Computed values

Compound; Space group; System; Method; Surface energy [J/m2]
LuAsO4; I41/amd; (100) surface; r²SCAN; 0.74